DFT results

Formula & Symmetry & System & Functional & Remark & Result \\
\hline
AgIBr2 & C2/m, monoclinic & (100) surface, 7.4 Å thin film & LDA & - & ionization energy 5.83 eV \\
InCuLa & P-62m, hexagonal & (10-10) surface, 6.4 Å thin film & BEEF-vdW & - & density of states within about 0.2 eV of the Fermi level 1.035 states/eV per atom \\
TiPt3Se8 & P2/m & - & r²SCAN+rVV10 & doubtful: it includes the strain energy of another functional's geometry & formation energy -0.62 eV/atom \\
TiZrSi2O8 & I-4, tetragonal & - & HSEsol & doubtful: it includes the strain energy of another functional's geometry & energy of mixing from ZrSiO4 and TiSiO4 in the I41/a structure 20.11 meV/atom \\
HfSeH2 & R-3m & sheet, 1 layer & HSE06+D3 & - & mean electron effective mass 0.86 m_e \\
VW2TaS8 & P3m1 & neutral W vacancy (site 2 of 2), 36-atom cell, from the pure elements & r²SCAN+D3(BJ) & doubtful & formation energy 5.98 eV \\
Ti5HfN5 & C2/m, monoclinic & Zr-for-Ti substitution (site 1 of 3), with 6.67% zirconium & PBEsol+DMFT & - & largest lasting moment of a d shell in the paramagnet 0.143 μB; largest instantaneous moment of a d shell 1.518 μB \\
As3Se2 & R-3m, rhombohedral & neutral Se monovacancy, 35-atom simulation cell & r²SCAN+D3(BJ)-ATM & - & density of states within about 0.4 eV of the Fermi level 0.339 states/eV per atom \\
Hf2Ge & I4/mcm, tetragonal & (101) surface, 10.2 Å thin film & PBEsol & - & work function 3.60 eV \\
W2GeSi3 & P21/m, monoclinic & Sb-for-Ge substitution, site fraction 1/4 & optB88-vdW & doubtful: it includes the strain energy of another functional's geometry & substitution energy 1.87 eV \\
CoLa3 & Pnma, orthorhombic & (100) surface, 10.4 Å thin film & PBEsol & - & work function 3.09 eV \\
BaCaPb2Sn4O12 & P4/mmm & - & r2SCAN & doubtful & hole mass (harmonic mean over directions) 1.363 m_e \\
Sc8C2Bi3Pb & Amm2 & - & HSE06 & - & volume 21.7 Å³/atom \\
SiC & Cm, monoclinic & B-for-C substitution (site 3 of 7), with 7.14% boron & r2SCAN & - & density of states within about 0.4 eV of the Fermi level 0.034 states/eV per atom \\
CaCuBi & P4/nmm & - & SevenNet-l3i5 (machine-learned potential) & - & lowest optical phonon at the zone centre (negative if imaginary) 33.66 cm⁻¹ \\
Al2InSc2N5 & Imm2, orthorhombic & (010) surface, 4.4 Å thin film & HSE06 & - & theoretical smallest direct gap 2.686 eV \\
TaMn2S6 & C2/m & - & LDA & doubtful: the k-mesh, or the interpolation on it, may be too coarse & net magnetic moment 0.58 μB/atom \\
Sc3BC3 & P4/mmm, tetragonal & (110) surface, 4.7 Å thin film & PBEsol & - & work function 3.67 eV \\
Ga2InTe3 & Cm, monoclinic & two-dimensional crystal, number of layers: 2 & r²SCAN+D3(BJ) & - & theoretical band gap 1.53 eV \\
HfWTi2O8 & C2/m & neutral W-on-Ti antisite, 36-atom cell & r²SCAN+D3(BJ) & - & density of states within about 0.4 eV of the Fermi level 0.287 states/eV per atom; spin polarisation near the Fermi level 72.86 %; net spin moment of the cell 7.997 μB; largest spin moment on one atom 0.889 μB \\
Ga2In4As3Sb3 & P3m1, trigonal & - & r2SCAN & - & lattice constant a 4.379 Å; lattice constant c 21.59 Å \\
Ga2FeY8 & C2/m, monoclinic & (110) surface, 9.5 Å thin film & HSE06 & - & work function 3.11 eV \\
YZn3 & Pnma & (001) surface, 14.9 Å film & LDA & doubtful: it includes the strain energy of another functional's geometry & surface energy 1.40 J/m2 \\
IrRuMoW & Pmmm, orthorhombic & - & PBEsol & - & density of states within about 0.4 eV of the Fermi level 0.776 states/eV per atom \\
Pb3SnFe2 & Fmm2, orthorhombic & - & r2SCAN & - & net magnetic moment 0.92 μB/atom \\
CoRuNiGa3 & I4/mmm & - & r2SCAN & - & density of states within about 0.4 eV of the Fermi level 0.315 states/eV per atom \\
MnAg2GeS4 & I-4, tetragonal & neutral Cu interstitial, 32-atom simulation cell & PBEsol+DMFT & - & largest lasting moment of a d shell in the paramagnet 4.731 μB; largest instantaneous moment of a d shell 4.761 μB \\
Al5Mo & P6322, hexagonal & W-for-Mo substitution, site fraction 1/6 & HSE06 & - & substitution energy 0.54 eV \\
Ni4WMoSi6 & Pm, monoclinic & - & LAK & - & density of states within about 0.4 eV of the Fermi level 0.234 states/eV per atom \\
Rh6WMg & P4/mmm, tetragonal & neutral C interstitial, 32-atom host supercell, chemical potentials taken from the elemental phases & r²SCAN+SOC & doubtful: it includes the strain energy of another functional's geometry & formation energy -0.26 eV \\
AgZnPS2O2 & C2 & - & PBEsol & - & hole mass (harmonic mean over directions) 0.941 m_e; shear modulus (Hill average) 16.54 GPa; Young's modulus (Hill average) 44.14 GPa; highest zone-centre vibration of the computed cell 1003 cm⁻¹; energy of mixing from AgZnPO4 and AgZnPS4 in the I-4 structure 10.12 meV/atom; Poisson's ratio (Hill average) 0.334 \\
AcNa2RbI6 & R3, rhombohedral & neutral I monovacancy (3-fold site), 30-atom simulation cell & TASK & - & net spin moment of the cell 1.006 μB; largest spin moment on one atom 0.141 μB \\